Computed values

We ran transition-state theory on PBEsol with r2SCAN+rVV10's prefactor on a single Cu adatom on Al(111) with 0.25 ML Ru substituted into the top layer (remark: not checked against measurements; the adatom is only metastable, as it can enter the surface; a lower site may have been missed; the adatom is metastable, as it's lower once it enters or rearranges the surface; the adatom is partly embedded, or the surface buckles under it; the added element's arrangement is assumed; the prefactor is assumed, and may be tenfold off) and found that its rate per path of exchange with a surface atom (25 °C) is 1.6e+11 s⁻¹.